Simulation summary

Formula  Symmetry  System  Theory  Remark  Result
rhombohedral GeScSbTe<sub>4</sub>  R3m  -  LDA  doubtful  electronic DOS in a window of about ±0.2 eV centered on the Fermi energy 0.080 states/eV per atom
rhombohedral YSc<sub>3</sub>Al<sub>3</sub>N<sub>7</sub>  R3m  +2.4% (0001) biaxial strain  PBEsol  -  ε<sub>⊥</sub> (normal to the (0001) plane) -0.952 %